DFT-PBEsol run on tetragonal LiCuZr4Sb6 (I-42m, no. 121) (remark: doubtful) finished: energy of mixing from CuZr2Sb3 and LiZr2Sb3 in the P-4m2 structure = 1.670 meV/atom